DFT results

Task: estimate the DFT (PBEsol) result for a CdHgZnTe3(100) slab (Imm2, no. 44) (9.0 Å film).
Answer: average nearest-neighbor distance 2.691 angstrom, distance between the top and bottom atomic planes of the slab 7.355 angstrom and minimum distance between any two atoms 2.591 angstrom

Q: What does PBEsol+D3(BJ) give for the (11-20) surface of ZnSiN2 (P3m1) (4.6 Å film)?
A: The EA is 4.47 eV.

Task: estimate the RPBE result for a Sr2HfSnO6(100) slab (I4/m, no. 87) (11.3 Å film).
Answer: ionization energy 5.58 eV

Q: What does DFT (r2SCAN) give for a neutral O vacancy (site 2 of 6) in monoclinic WO3 (P21/c) (32-atom cell) (remark: doubtful)?
A: The total spin moment m_s of the cell is 0.312 Bohr magnetons and the highest spin magnetic moment among all atomic sites is 0.038 Bohr magnetons.

Q: What does HSE06@PBE give for Al5BN6 (R3)?
A: The calculated largest E_g near the Fermi energy is 5.872 eV and the calculated HOMO-LUMO gap is 5.872 eV.

Q: What does DFT (PBEsol) give for a PtPdSi2(100) slab (Pmn21, no. 31) (3.6 Å film)?
A: The density of states N(E) averaged over approximately E_F ± 0.2 eV is 0.650 states/eV per atom.

Q: What does DFT (PBEsol) give for ordered CdGe0.5Si0.5O3 (R3, no. 146)?
A: The bulk modulus B is 176 GPa.

Task: estimate the DFT (PBEsol) result for Cd3S2Se (Imm2).
Answer: V/N 25.9 Å3/atom

As measured, Ag0.5Au0.5 (alloy, Fm-3m) has a formation enthalpy of -0.95 kcal/mol (solid solution).
Task: estimate the AM05+SOC result for L10 AgAu (remark: doubtful: it includes the strain energy of another functional's geometry).
Answer: enthalpy of formation -0.03 eV per atom

Q: What does r²SCAN+SOC give for a film, in (001) orientation, of PdAu2 (about 12 Å thick, with Cu for the outermost Au)?
A: The work function Φ is 4.39 eV.

Task: estimate the HSEsol result for an ordered Mg0.5Zn0.5O(11-20) slab (R3m, no. 160) (8.2 Å film).
Answer: ionization energy 6.77 eV

Q: What does PBE+D3(BJ) give for the (010) surface of Ga6PAs5 (Cm) (12.1 Å film)?
A: The ionization energy is 4.96 eV.

Task: estimate the DFT (PBEsol) result for a V_{Au}^× center (16-fold site) in CaAu5 (F-43m, no. 216) (24-atom cell, Ca-rich).
Answer: defect formation energy 0.02 eV

Q: What does DFT-LDA give for a film, in (100) orientation, of Li2AgCd (about 11 Å thick ({110} on the underlying cubic axes)) (remark: doubtful)?
A: The density of states N(E) averaged over approximately E_F ± 0.2 eV is 0.399 states/eV per atom.

Q: What does PET-OMAD-S+D3(BJ) (machine-learned potential) give for AlBN2 (Pmc21, no. 26)?
A: The V/N is 7.9 Å3/atom.

Q: What does DFT (r2SCAN) give for a PdNiGeSi(110) slab (Pmm2, no. 25) (4.7 Å film)?
A: The density of states N(E) averaged over approximately E_F ± 0.2 eV is 0.305 states/eV per atom.